Calculated properties

Formula & Symmetry & Functional & Remark & Highest Γ-point phonon frequency [cm^-1] \\
\hline
tantalum tin selenide (TaSnSe2) & P6_3/mmc & PET-OMat-S (machine-learned potential) & without LO-TO splitting & 273 \\
WPd4Au & Pmmm & EAM (force field) & without LO-TO splitting & 186 \\
TaNb10 & C2/m & PET-MAD-S 1.6 (machine-learned potential) & without LO-TO splitting & 184 \\
Fe3PtNi2 & P4/mmm & PBEsol & without LO-TO splitting & 289 \\